Calculated properties

Q: What does HSE06 on r2SCAN geometries give for an In atom (bonded to 5 O at 2.07 to 2.22 Å) in amorphous InGaZnO4 of low density (4.75 g/cm³) (defect-free, quenched sample 4) (remark: such values missed their lab check, which had only other elements; a learned potential made the glass)?
A: The nuclear quadrupole interaction constant C_Q(¹¹⁵In) is 220 MHz.